amorphous HfO2 with 6.7 OH per 100 Å² of surface, reaction HfCl4 → HfCl3* + Cl* at a full inhibitor layer of pivalic acid (bound by tBuCOOH + OH* → C5H9O2* + H2O; 3.3 per nm²), surface cell area 1.19 nm² by r2SCAN+rVV10 (remark: one patch of a glass that a learned potential made) → Bader charge of the reacting O atom at the transition state -1.28 e, Bader charge of the reacting Cl atom at the transition state -0.74 e